Computed values

Compound; System; Functional; Remark; Result
vacuum-separated ZrO2 (011) slab containing 8 cation planes and constructed from the non-centrosymmetric orthorhombic structure (space group Pca2_1); polar axis c, with 1 × (O replaced by NH) on each face per 38 Å² cell, faces named by its polarization as cut; r²SCAN+rVV10; "not checked against measurements; the film left that phase as it relaxed, and what it became depends on the search"; "average Bader charge on the cations of cation plane 7, counting from the surface with positive polarization charge 2.62 e; average Bader charge on the cations of cation plane 8, counting from the surface with positive polarization charge 2.59 e"
isolated slab with 8 metal-atom layers built from bulk P21/c HfO2 in the (-101) orientation; with 3 NH3 taken up on each face per 35 Å² cell; r²SCAN+rVV10; "not checked against measurements; some molecules are loosely bound and turn easily; sensitive to the arrangement of H"; "average Bader charge on the cations of cation plane 7, counting from the surface of higher vacuum energy 2.65 e; average Bader charge on the cations of cation plane 8, counting from the surface of higher vacuum energy 2.61 e"
isolated slab with 8 metal-atom layers built from bulk P21/c Hf0.5Zr0.5O2 in the (001) orientation; Hf and Zr in alternate planes, in-plane lattice relaxed, with areas as cut, bare; r²SCAN+rVV10; not checked against measurements; "average Bader charge on the cations of cation plane 7, counting from the surface of higher vacuum energy 2.66 e; average Bader charge on the cations of cation plane 8, counting from the surface of higher vacuum energy 2.60 e"